In2GaBAs4 (space group Pm, monoclinic), Te dopant on an As site (TeAs) (site 7 of 8), 1 in 16
functional: MACE-MPA-0 (machine-learned potential)
ΔE_sub: 0.04 eV

TaIrSi (space group Pnma, orthorhombic), neutral Ta antisite on the Ir site (TaIr), 24-atom cell
functional: HSE06
DOS near EF (about ±0.4 eV): 0.270 states/eV per atom

Mg4MnPd5(1 1 0) (space group P4/mmm, tetragonal), 8.5 Å film
functional: HSE12s
remark: not the ground state; doubtful
DOS near EF (about ±0.2 eV): 0.294 states/eV per atom

SrMgPd5P2 (space group P4/mmm), As substituting for P, 1 in 8
functional: optPBE-vdW
ΔE_sub: 0.44 eV

NbWIrO9 (space group P3, trigonal)
functional: GAM
DOS near EF (about ±0.4 eV): 0.402 states/eV per atom

CoNiInSb(0 0 1) (space group P2_1, monoclinic), 15.3 Å film
functional: r2SCAN
WF: 4.14 eV

Ca2Pd3AgAs4 (space group P-4m2, tetragonal), neutral As antisite on the Ag site (AsAg), 40-atom cell
functional: PBEsol
DOS near EF (about ±0.4 eV): 0.358 states/eV per atom

Cd3HgZnS5 (space group P1, triclinic)
functional: r²SCAN+D3(BJ)+SOC
calculated maximum bandgap in the neighbourhood of the Fermi energy: 1.181 eV
calculated energy gap between occupied and unoccupied states: 1.181 eV

ZrCoSi(1 0 0) (space group Pnma, orthorhombic), 16.0 Å film
functional: PBEsol
WF: 4.78 eV

Rb2PdF2Cl2 (space group Cmmm, orthorhombic), neutral interstitial Cl (Cl_i), 28-atom cell, from the pure elements
functional: HSE06
remark: doubtful: it includes the strain energy of another functional's geometry
E_f: 1.12 eV

Cs2ZnF5 (space group P4/mmm, tetragonal), neutral vacancy on the F sublattice (VF) (5-fold site), 32-atom cell
functional: LDA
DOS near EF (about ±0.4 eV): 0.508 states/eV per atom

TiTaAl4 (space group Cmcm, orthorhombic), neutral interstitial N (N_i), 36-atom cell, from the pure elements
functional: LDA
remark: doubtful: it includes the strain energy of another functional's geometry
E_f: -1.92 eV

trigonal PuGa3, Sn dopant on a Ga site (SnGa) (site 2 of 2), 1 in 24
functional: PBEsol
DOS near EF (about ±0.4 eV): 1.257 states/eV per atom
net magnetic moment of the simulation cell (spin only): 0.055 Bohr magnetons
maximum local spin moment: 4.889 Bohr magnetons

RbCuCl3(1 0 0) (space group I4/mmm, tetragonal), 13.6 Å film
functional: HISS
calculated minimum direct energy gap: 0.541 eV

ordered Cd0.5Zn0.5S(0 1 0) (space group Pmc2_1, orthorhombic), 13.8 Å film
functional: HSE06
surface formation energy: 0.41 J m⁻²

TaOCl2Br (space group C2/m, monoclinic), S dopant on a Cl site (SCl) (2-fold site), 1 in 12
functional: RS-DDH
calculated maximum bandgap in the neighbourhood of the Fermi energy: 3.097 eV
calculated energy gap between occupied and unoccupied states: 3.097 eV
net magnetic moment of the simulation cell (spin only): 1 Bohr magnetons
maximum local spin moment: 0.552 Bohr magnetons